Simulation summary

Within r2SCAN, rhombohedral Mg4ZnSe5 (11-20) (R3m) is found to have a surface energy of 0.5 J m-2.
BaSi(PO4)2 (C2/m) was studied in an estimate of Ce³⁺'s light (r2SCAN+U ΔSCF and a learned potential's force constants), where its predicted Stokes shift ΔS of the Ce³⁺ activator equals 0.06 eV and its est. emission FWHM per band (Ce³⁺ doublet, 300 K) equals 98 meV.
Within HSE06, Y36CrMo5O72 (P-1) is found to have a computed E_g^SOC of 2.05 eV.
Ba16Hf3Ti12SiO48 (I4mm) was studied in HSEsol, where its computed E_g^SOC equals 3.45 eV, its mass density equals 6.72 g/cc and its energy above the convex hull of competing phases equals 27 meV/atom.
FeB-type YPt (210) was studied in r2SCAN, where its surface energy equals 1.1 J m-2.
Within r2SCAN, against HSE06's band edges, P_{Si} in beta-Si3N4 is found to have a donor ionization energy ΔE_D from the conduction band edge of 1.72 eV, an energy of the defect's acceptor level (E_VBM = 0) of 4.05 eV and a min(E_T − E_V, E_C − E_T) for the deepest defect level of 1.72 eV.
Within r2SCAN, tetragonal TiNiIr2 (P4/mmm) is found to have a mass density of 15.23 g/cc, an energy above the convex hull of competing phases of 4 meV/atom, a cohesive energy (E_coh) of 6.58 eV atom⁻¹ and a density of states at the Fermi energy of 0.54 per eV per atom.
Within r2SCAN, trigonal Nd2O3 (P-3m1) (remark: 4f moments left out) is found to have a net magnetization of 0.0 μB/atom.
Within the study of adsorption in HSE06+D4 (starting from r2SCAN's structures), hexagonal Hf3Co2Zn3 (10-10) (P-62m) is found to have a ΔE_ads of O (HSE06-D4) of -3.13 eV.
Within r2SCAN, interstitial N in HfTa2N (P4/nmm) (remark: sensitive to the k-mesh) is found to have a binding energy of a single interstitial N atom of 3.06 eV.
tetragonal CaPt2Al2 (I4/mmm) was studied in r2SCAN, where its volume equals 19 Å³/atom.
Within r2SCAN, triclinic CaZrTi2O7 (P-1) is found to have a volume of 12 Å³/atom.
Within r2SCAN, monoclinic Hf4CN2 (C2/c) is found to have a net magnetization of 0.0 μB/atom.
monoclinic VTe2 (C2/m) (compare: structure) was studied in BEEF-vdW (remark: relaxed again to a c axis 7% longer than its try's), where its E_f (BEEF-vdW) equals -0.287 eV atom⁻¹, its BEEF-vdW ensemble spread in E_form equals 0.153 eV atom⁻¹, its σ(ΔE) relative to the lower-energy polymorph reported in its trial equals 99 meV/atom and its percentage of ensemble members favoring it over the trial's reported lower-energy structure equals 50 %.
rhombohedral Bi6WO12 (R-3) was studied in r2SCAN, where its bulk modulus B_0 equals 67 GPa.
tetragonal Ba3Hf2O7 (I4/mmm) (treated as non-magnetic) was studied in r2SCAN, where its mass density equals 7.70 g/cc and its cohesive energy (E_coh) equals 6.75 eV atom⁻¹.
Within r2SCAN, trigonal MnFeGe (P-3m1) is found to have a net magnetization of 0.6 μB/atom.
rhombohedral KYTe2 (R-3m) (start: r²SCAN) was studied in GW (G0W0 from r2SCAN), where its computed band gap equals 2.6 eV.
monoclinic CuSn2As3 (010) (Cc) was studied in r2SCAN, where its r2SCAN-calculated energy of nondissociative adsorption of CO2 equals -0.16 eV.
monoclinic BaTbAgS3 (C2/m) was studied in HSE06, where its E_form equals -1.8 eV atom⁻¹.
Ca2CoIrO6 (P21/c) was studied in r2SCAN (remark: the crystal is unstable), where its ΔE for O2 release equals -1.15 eV per molecule.
orthorhombic SrAlSiN3 (Pmn21) was studied in DD-RSH-CAM with spin-orbit coupling, where its computed band gap equals 5.4 eV.
Within r2SCAN, tetragonal Ba3Np2O7 (I4/mmm) is found to have a bulk modulus B_0 of 109 GPa.
monoclinic Fe2Ni8Ge (C2/m) was studied in r2SCAN, where its volume equals 11 Å³/atom.